Computed values

Within r²SCAN+U, CuTiTeO6 (C2/c, monoclinic) is found to have a heat of formation of -1.72 eV atom⁻¹.
Ra3V2Se8 (R-3m, rhombohedral) was studied in r²SCAN+rVV10, where its vanadium electric field gradient (Vzz) equals -1.76 ×10²¹ V/m², its asymmetry parameter of the electric field gradient at V equals 0.00, its V NQCC (absolute value) equals 2.21 MHz and its highest-frequency V NQR line equals 0.473 MHz.
ZnHf6N3 (P21/m) was studied in r2SCAN meta-GGA, where its N(EF) with SOC equals 0.45 per eV per atom and its SOC-corrected cohesive energy equals 6.40 eV atom⁻¹.
PdZn11In (C2/m) was studied in r2SCAN meta-GGA, where its Drude plasma frequency equals 6.76 eV, its √⟨v_F²⟩ equals 9.67 ×10⁵ m/s, its ρ·λ equals 11.3 ×10⁻¹⁶ Ω m², its smallest principal plasma frequency equals 6.55 eV, its highest plasma frequency ωp in any direction equals 6.90 eV and its ρλ along the most favorable axis equals 10.9 ×10⁻¹⁶ Ω m².
C8H6O4S2W (P-1, triclinic) was studied in r²SCAN+rVV10 shifted to the HSE06 gap, where its refractive index n for 589 nm light polarised nearly perpendicular to (010) equals 2.08, its index of refraction at 589 nm along a principal axis tilted 11° from a equals 2.26 and its principal index of refraction at λ = 589 nm with vibration direction 9° from c equals 2.49.
CoNi2Zn (Pmmm) was studied in r2SCAN meta-GGA, where its Co 3d orbital occupancy per atom equals 7.7, its cobalt 3d band centre (filled states only, Fermi level at zero) equals -2.97 eV, its Ni 3d orbital occupancy per atom equals 8.9, its nickel 3d band centre (filled states only, Fermi level at zero) equals -2.10 eV, its Zn 3d orbital occupancy per atom equals 10 and its zinc 3d band centre (filled states only, Fermi level at zero) equals -7.56 eV.
Ta2NbS6 (C2/m, monoclinic) was studied in r²SCAN+rVV10, where its 11 component of the elastic stiffness tensor in Voigt notation equals 56.7 GPa, its 12 component of the elastic stiffness tensor in Voigt notation equals 17.8 GPa, its 13 component of the elastic stiffness tensor in Voigt notation equals 50.6 GPa, its 22 component of the elastic stiffness tensor in Voigt notation equals 172 GPa, its 23 component of the elastic stiffness tensor in Voigt notation equals 24.0 GPa and its 33 component of the elastic stiffness tensor in Voigt notation equals 81.4 GPa.
Within r2SCAN meta-GGA, Sc2Ir (Fd-3m, cubic) is found to have an optical absorption per unit volume of a small spherical particle in water between 400 and 700 nm of 13 μm²/μm³ and an optical absorption per unit volume of a small spherical particle in water between 700 and 1350 nm of 4.4 μm²/μm³.
BaFe2H6 (P6/mmm) was studied in r2SCAN meta-GGA, where its hydrogen electric field gradient (Vzz) equals -0.50 ×10²¹ V/m², its asymmetry parameter of the electric field gradient at H equals 0.48, its H NQCC (absolute value) equals 0.035 MHz and its highest-frequency H NQR line equals 0.030 MHz.
Within r²SCAN+rVV10 shifted to the HSE06 gap, Cu(IO3)(OH) (Pnma, orthorhombic) is found to have a lowest photon energy with direct absorption coefficient α_dir ≥ 1 μm⁻¹ of 4.11 eV, a calculated onset energy in excess of the band gap Eg of 0.00 eV, a lowest photon energy with direct absorption coefficient α_dir ≥ 10 μm⁻¹ of 4.15 eV, an α_dir(589 nm) of 0.00 per μm and an ideal solar cell efficiency η (thickness L = 0.5 μm, direct absorption) of 0.0 %.
BaCuInSn2 (Imm2, orthorhombic) was studied in r2SCAN meta-GGA, where its Re(ε) at 633 nm equals -0.30 and its imaginary relative permittivity (2nk) at 633 nm equals 25.
La2AgGaS5 (Cmc21, orthorhombic) was studied in r2SCAN meta-GGA, where its E_hull equals 42 meV atom⁻¹, its E_coh per atom equals 4.79 eV atom⁻¹ and its ρ_calc equals 5.11 g cm⁻³.